a-Si₃N₄ with 4.3 NH₂ sites and 4.3 NH sites per nm² of surface, surface N atom (bonded to H and Si, and to C of the adsorbate; 0.4 Å below the adsorbate-free surface's top heavy atom) beside reacted MeCHO (inserted into a surface Si-N bond), adsorption density 0.86 nm⁻² by r2SCAN on r2SCAN+rVV10 geometries (remark: one small patch, and a learned potential made the glass; the surface is metastable, as it has a lower form; other products may be lower) -> Bader charge of N (ground state) -1.61 e, Bader charge of N (with the core hole, counting its charge) -1.41 e
GaN, germanium-hydrogen pair (Ge_Ga–Hᵢ), defect charge of 0 by r2SCAN meta-GGA -> Bader charge of N (one atom 1.9 Å from the defect's centre) -1.58 e, Bader charge of N (mean over 2 atoms 2.0 Å from the defect's centre) -1.60 e, Bader charge of Ga (mean over 2 atoms 2.4 Å from the defect's centre) 1.63 e, Bader charge of Ga (mean over 2 atoms 2.7 Å from the defect's centre) 1.61 e, Bader charge of N (one atom 2.8 Å from the defect's centre) -1.59 e, Bader charge of N (mean over 3 atoms 2.9 Å from the defect's centre) -1.60 e
low-cristobalite SiO₂ (101) facet terminated by single silanols at 4.9/nm², N atom (in C12H34HfN4; bonded to H, 2 C and Hf; donating an H bond to O; N-C 1.48 to 1.49 Å, N-Hf 2.41 Å) of reacted Hf(NEtMe)4 (turned into C12H34HfN4 (with H2 from the slab, on O)), adsorption density 0.61 nm⁻² by r2SCAN on r2SCAN+rVV10 geometries (remark: other products may be lower) -> Bader charge of N (ground state) -1.24 e, Bader charge of N (with the core hole, counting its charge) -1.23 e, adsorbate's gain of Bader electrons with the core hole (which overstates the charge transfer) 0.08